Computed values

halite-type AlN with erbium replacing 4.17% of the host cations, fully relaxed Al₄₆Er₂N₄₈ supercell, one special quasi-random structure by r²SCAN+rVV10 (remark: not checked against measurements) => lattice parameter a 4.082 Å
Lu-doped layered hexagonal AlN (4.17% of cation sites, layers held flat), fully relaxed Al₄₆Lu₂N₄₈ supercell, one special quasi-random structure by r²SCAN+rVV10 => cell volume normalised by the number of cation sites 19.86 Å^3, c/a 1.259
monoclinic HfO2 (P21/c), interstitial Ir, net spin 0 μB at charge +1 and 1 μB at charge 0 by HSE06 (remark: one charge is never the lowest (negative U); the host also self-traps holes; such values missed their lab check) => emission FWHM at 0 K for hole capture in charge state 0 0.52 eV
La/P co-doped tetragonal Hf₀.₅Zr₀.₅O₂ (P42/nmc) with 6.25% La and 6.25% P on the cation sites, fully relaxed Hf₁₄Zr₁₄La₂P₂O₆₄ supercell, one special quasi-random structure by r²SCAN+rVV10 (remark: the tetragonal cell is distorted, and is tetragonal only on average) => CN_eff(P) 4.0, average bond distance of P to its bonded neighbors 1.560 Å, CN_eff(O) 2.9, average bond distance of O to its bonded neighbors 2.063 Å
H₂O on the hydroxylated (001) facet of monoclinic-phase ZrO₂ bearing 7.5 bridging OH nm⁻², intact molecule, surface coverage 0.93 nm^-2 by RPBE-D3//r²SCAN+rVV10 (remark: not checked against measurements) => electronic adsorption energy ΔE_ads, exothermic negative -0.69 eV
gaseous TaCl3I, name: trichloroiodotantalum by ωB97M-V//ωB97X-D3(BJ) => cation relaxation energy (E_relaxed − E_neutral geometry) -0.33 eV, change in anion energy upon geometry optimization from the neutral structure -0.30 eV
clean Si(001)-(2×1), reaction SiH3CH3(g) → SiH2CH3* + H* (dissociative adsorption; SiH2CH3 goes to the As atom and H to the Si atom) at the two atoms of one dimer (bare Si and bare As), 2.36 nm² simulation cell by HSE06-D3(BJ)//r²SCAN+rVV10 (remark: r2SCAN+rVV10 missed its lab check on barriers; its electronic state is in doubt) => activation energy with respect to the adsorbed reactant 0.71 eV, E_TS relative to separated reactants 0.07 eV, energy barrier of the reverse step 1.59 eV
gas-phase reaction MoO2(NMe2)2 → MoO2(NMe2) + NMe2 by r²SCAN-D4//PBE0-D3(BJ) (remark: not checked against measurements) => DH_298 (bond dissociation enthalpy) 319.2 kJ mol⁻¹
reaction dmap* → CH3N(CH3)CHCH(CH3)O* + H* on Si-terminated NiSi2(111), dmap: 1-dimethylamino-2-propoxide by harmonic transition-state theory on optB88-vdW//rev-vdW-DF2 (remark: the same calculation in rev-vdW-DF2 missed its lab check on barriers; the barrier may be too low, as DFT didn't follow the whole path) => lg(k_fwd/s⁻¹) at 200 °C 1.2, lg(k_fwd/s⁻¹) at 300 °C 3.6, lg(k_fwd/s⁻¹) at 400 °C 5.2, log10 of the reverse rate constant in s⁻¹ at 300 °C, per site at unit coverages 6.4
Gd-doped layered hexagonal GaN (8.33% of cation sites, layers held flat), in-plane cell vectors of the wurtzite phase's (0001) plane scaled by -2% biaxial strain, one special quasi-random Ga₄₄Gd₄N₄₈ cell by HSE06 on r²SCAN+rVV10 geometries (remark: not checked against measurements; 4f levels left out) => valence band maximum relative to that of the wurtzite film, aligned at the anions -0.03 eV, ΔE_c (conduction-band edge minus that of the wurtzite film, anion-referenced) -0.39 eV
zinc-blende GaAs, Vac_As, total magnetic moment 0 μB for q = +1 and 1 μB for q = 0 by r²SCAN (remark: one charge is never the lowest (negative U); such values missed their lab check) => ΔE_rel at q = +1, initial geometry q = 0 0.35 eV, dimensionless Huang–Rhys coupling constant S for the defect relaxing in charge state +1 from its charge 0 geometry 31, ħω_eff, charge state q = +1, along the +1/0 configuration coordinate 11 meV, ΔE_rel at q = 0, initial geometry q = +1 0.45 eV, dimensionless Huang–Rhys coupling constant S for the defect relaxing in charge state 0 from its charge +1 geometry 37, ħω_eff, charge state q = 0, along the +1/0 configuration coordinate 12 meV
H interstitial in amorphous Ga-Zn-O (Ga:Zn = 1:1), realization no. 3 of the 162-atom cell by r²SCAN + transition-state theory (remark: a learned potential made the glass; the activation energy is too high, to judge by measurements) => log10 of the defect diffusion coefficient in cm²/s for charge state +1 at 100 °C -17.6, log10 of the defect diffusion coefficient in cm²/s for charge state +1 at 200 °C -13.9, log10 of the defect diffusion coefficient in cm²/s for charge state +1 at 300 °C -11.6, log10 of the defect diffusion coefficient in cm²/s for charge state +1 at 400 °C -9.9
gas-phase DEA pathway from CF₃SH to the fragment anion SH⁻ and its neutral counterpart CF₃, parent molecule: trifluoromethanethiol by CCSD(T)//ωB97X-D3(BJ) (remark: not checked against measurements) => thermochemical threshold at 0 K 1.03 eV
α-Ge, Vac_Ge-Vac_Ge complex, at the measured lattice, charge -2, spin 1, about C2h symmetry, nucleus: Ge with 4 Ge at 2.45 to 2.51 Å, 4.0 Å from the atom with the most spin, mean of 4 alike by PBEsol on HSE06 geometries (remark: the ground state is unsure; probably depends on the cell's size) => net spin within the atom's Voronoi cell 0.023 electrons
clean β-Si₃N₄(0001) slab, band of the N-C stretch of CH2 bonded to C and N (mixed with the N-C stretch of CH3 bonded to N; skeletal bend at Si bonded to four N; the highest in wavenumber of 3 such; one mode per cell) at the reacting site after the step Hf(NEtMe)4 → Hf(NEtMe)3* + NEtMe*, slab model with a cell area of 1.5 nm² by r²SCAN+rVV10 (remark: such values missed their lab check in r2SCAN+rVV10; the product may have lower forms) => harmonic vibrational wavenumber ν̃ 1193 cm⁻¹, harmonic frequency of the deuterated isotopologue (D replacing H) 1181 cm⁻¹
the reaction SiH2CH3* → SiHCH3* + H* on Ru(0001) by rev-vdW-DF2 (remark: not checked against measurements; a bond is so stretched that an adsorbate may be little more than its pieces) => Δ_rE for separately adsorbed species -0.15 eV
InGaZnO₄ (#10), Vac_Ga-Vac_O complex, Ga and Zn ordered in rows, charge 0, spin 1/2, on the O site with 2 Ga and 2 Zn at a mean 1.99 Å, about C1 symmetry, nucleus: O with 3 In at 2.10 to 2.11 Å, 3.1 Å from the atom with the most spin by r²SCAN on HSE06 geometries => ¹⁷O nuclear quadrupole coupling e²Qq/h 2.60 MHz, net spin within the atom's Voronoi cell 0.049 electrons
gaseous SiCl3(Me-amd), Me-amd: N,N'-dimethylacetamidinato by PBE0-D3(BJ) => magnitude of the dipole moment 7.37 D, orbital energy of the HOMO -7.14 eV, computed ε_LUMO − ε_HOMO 6.40 eV, zero-point vibrational correction 363.5 kJ mol⁻¹, S°_298 482 J/(mol K), harmonic frequency of the strongest IR band 1544 cm⁻¹
a-InGaZnO (In:Ga:Zn = 3:1:2), O atom (bonded to 1 In, 1 Ga and 2 Zn at 1.86 to 2.42 Å), quenched sample no. 5, free of defects by r²SCAN (remark: such values missed their lab check; a learned potential made the glass) => ¹⁷O quadrupole coupling constant (C_Q) 3.74 MHz, electric field gradient asymmetry parameter 0.26
amorphous Si₄O₅N₂ network, reaction Si-O + H2O → Si-OH + H-O of one molecule with one Si-O bond, single typical site: bond length 1.62 Å, Si under attack with 3 O and 1 N neighbors, departing O with 2 Si neighbors and a bond angle of 124° by transition-state theory on r²SCAN+rVV10 (remark: not checked against measurements; a learned potential made the glass; rough, as the saddle's unstable mode wasn't resolved; the attacked bond doesn't fully break; a higher saddle may lie on the way; no tunnelling or back reaction) => log10 of the pre-exponential factor in s⁻¹ at 25 °C, including the zero-point contribution 12.4, log10 of the rate constant in s⁻¹ from the pre-reaction complex at 400 °C -2.0, log₁₀ k_eff (effective rate per bond in s⁻¹, equilibrium with 1 bar gas, 400 °C) -5.7, log10 of the pre-exponential factor in s⁻¹ at 400 °C, including the zero-point contribution 11.9, log10 of the rate constant in s⁻¹ from the pre-reaction complex at 900 °C 3.8, log₁₀ k_eff (effective rate per bond in s⁻¹, equilibrium with 1 bar gas, 900 °C) -1.2
As_2O≡Ga• centre near the interface of Al₂O₃ on Ga-terminated GaAs(001), 0.8 Å into the GaAs from interface 1, the upper cation-terminated (001) face of GaAs against Al2O3, total charge 0, reaction: Ga• + H2 → Ga-H + H by r²SCAN (remark: one path at one site in one model; the released atom ends up bonded, not free; the H2 is bound to the site; not checked against measurements) => forward activation energy 0.67 eV, E_TS − E_FS 0.81 eV, ΔE = E_final − E_initial -0.14 eV
a-InGaZnO (In:Ga:Zn = 3:2:1), O atom (bonded to 2 In, 1 Ga and 1 Zn; 2.59 Å from the defect) at an O vacancy holding one H (charge -1; as H on metal; the missing O was bonded to 2 In and 1 Zn; nearest metals In at 2.0 Å, Zn at 2.3 Å, In at 2.5 Å, Ga at 2.8 Å and Ga at 3.4 Å) by r²SCAN (remark: such values missed their lab check; a learned potential made the glass; it may ionize in a larger cell; metals trap two of the electrons, and in HSE06 such forms are almost never as stable as charge +1) => ¹⁷O quadrupole coupling constant (C_Q) -3.44 MHz, electric field gradient asymmetry parameter 0.75
F interstitial in amorphous Ga-Zn-O (Ga:Zn = 1:5), Q = -1, fluoride ion, CN = 3, r(Zn–F) = 2.02/2.04/2.37 Å by r²SCAN (remark: a learned potential made the glass) => highest local vibrational mode frequency of the defect (harmonic, frozen host) 352 cm⁻¹, Bader charge q_Bader of that F -0.80 e
Sr-doped tetragonal (P42/nmc) ZrO₂ with Sr on 3.12% of cation sites and compensating vacancies on 1.56% of O sites, in-plane lattice fixed to the polar phase's (111) plane at -1% biaxial strain, most stable orientation of this phase, one Zr₃₁SrO₆₃ special quasirandom structure by LDA (remark: not checked against measurements) => ε_∞ (mean) 5.52
free-standing (010) slab of polar orthorhombic (Pca21) Hf₀.₅Zr₀.₅O₂ with 4 cation layers, polar axis c, Hf and Zr in alternate planes, in-plane lattice relaxed, with areas as cut, bare by r²SCAN+rVV10 (remark: not checked against measurements; the k-mesh can miss a band edge) => average ionization potential of the two surfaces 7.49 eV, EA (average of both surfaces) 3.38 eV, computed bandgap (counting any surface states) 4.12 eV
cubic Dy₂O₃, B_O by HSE06 (remark: a further charge may be stable) => highest thermodynamically stable charge state 5 e
amorphous In-Ga-Zn oxide (In:Ga:Zn = 1:3:2), Ga atom (bonded to 4 O at 1.84 to 1.94 Å), defect-free, quenched sample 1 by HSE06 on r²SCAN geometries (remark: such values missed their lab check; a learned potential made the glass) => ⁷¹Ga quadrupolar coupling constant C_Q 17.2 MHz
the aqueous oxidation of the Ga-As bond of GaCl2(H2O)-AsH2 (a cluster model of GaAs) by Br2, 3 further explicit waters, etchant at 1 mol/L, multistep oxidation by PBE0-D3(BJ)/SMD//B3LYP-D4 (remark: this method missed its lab check; includes the metal's uptake of water; the metal may hold too few waters) => Gibbs free energy of the reactant complex relative to the separated reactants at 25 °C -1.1 kJ mol⁻¹, Gibbs energy of the first transition state relative to the separated reactants (As-Br forms and Br-Br breaks, 25 °C) 4.8 kJ/mol, Gibbs energy of the first intermediate relative to the separated reactants (with the bond whole and no new group other than water on the metal after the oxidant has split, 25 °C) -127.8 kJ/mol, Gibbs energy of the second transition state relative to the separated reactants (As-O forms, As-Br breaks and H transfer, 25 °C) -25.1 kJ/mol, Gibbs energy of the second intermediate relative to the separated reactants (with the bond whole and no new group other than water on the metal after the oxidant has split, 25 °C) -135.1 kJ/mol, Gibbs energy of the third intermediate relative to the separated reactants (with the bond whole and no new group other than water on the metal after the oxidant has split, 25 °C) -140.4 kJ/mol
[La(SO₄)(H₂O)₇]⁺(aq), capped square antiprismatic, singlet, ligand bound by 2 sulfuryl O; ligand, in any protonation state: sulfate by B3LYP-D4/C-PCM with no outer waters => shortest bond length from La to the ligand's sulfuryl O 2.600 Å, longest bond length from La to the ligand's sulfuryl O 2.607 Å, shortest La–O_w bond distance 2.637 Å, longest La–O(aqua) distance 2.683 Å
SiBr₂I₂ on Si-terminated NbSi₂(10-12) by RPBE//rev-vdW-DF2 (remark: the same calculation in rev-vdW-DF2 missed its lab check) => adsorbate binding energy (negative = attractive) 0.33 eV, E_f (vs. HBr(g), SiH₄(g), HI(g), H₂(g)) -2.14 eV
4H-SiC, Cuᵢ, 4H polytype, charge state +1 by HSE06 (remark: from a small supercell, whose images affect the defect strongly) => distance between Cu and its 4 nearest C neighbours 1.96 Å, Cu–C bond-stretching stiffness for each of the 4 C atoms closest to Cu 10.2 eV/Å², distance between Cu and its 6 nearest Si neighbours 2.29 Å, Cu–Si bond-stretching stiffness for each of the 6 Si atoms closest to Cu 6.0 eV/Å²
the reaction CH2C(CH2)NH2* → CH2C(CH2)NH* + H* on Cu(111) by optB88-vdW//rev-vdW-DF2 (remark: not checked against measurements) => Δ_rE for separately adsorbed species 0.66 eV